1. isoferroplatinum (FePt₃), +1.6% biaxial strain in the (001) plane, other dimensions held: PBEsol+DMFT (remark: not the ground state) largest lasting magnetic moment of any d shell in the paramagnetic regime 2.924 μ_B, maximum equal-time d-shell moment 3.060 μ_B
2. hexagonal SiP₂O₇ (silicon diphosphate) (P6₃/m), -2% biaxial strain in the (0001) plane: PBEsol lowest optical phonon frequency at Γ (imaginary shown as negative) 91.62 cm⁻¹, mean electronic dielectric constant ε_∞ 2.682, static refractive index n(0) averaged over directions 1.638, signed birefringence (n_ε − n_ω) 0.010
3. Pb2ZnOsO6 (I4/m): OFR2 DOS within ~0.2 eV of E_F 0.385 states/eV per atom, spin polarisation in the vicinity of the Fermi level 66.56 %, maximum spin magnetic moment on a single atom 1.250 μ_B
4. tetragonal YMn₂Ga₂ (I4/mmm): HSE06 (remark: not the ground state) calculated energy band gap 0.0 eV
5. RhCo7 (P-6m2), +2.4% biaxial strain in the (11-20) plane: PET-OMat-S (machine-learned potential) average volume per atom 12 A^3/atom
6. Ba2BiSbO6 (R-3), -0.5% biaxial strain in the (0001) plane: PBEsol median photon energy hν for optical transitions 6.725 eV, strain energy 0.623 meV per atom, average in-plane stress (tensile positive) -1.107 GPa
7. hexagonal Y₃InN₂ (P6₃/mmc), at 16 GPa: PBEsol DOS within ~0.4 eV of E_F 0.422 states/eV per atom
8. orthorhombic B₇N₃P₃As (Imm2), +2.4% uniaxial strain along [001], other dimensions held: r²SCAN strain energy 7.271 meV per atom, uniaxial normal stress (compression negative) 10.68 GPa